First-principles data

| compound | symmetry | system | theory | result |
|---|---|---|---|---|
| Ga5N2P2As | Imm2 | uniaxial strain ε = -2% along [010] | GW (G0W0 from r²SCAN) | theoretical band gap 1.24 eV |
| PtS2O6F2 | P-3 | - | DFT (LDA) | volume 12.5 Å³/atom |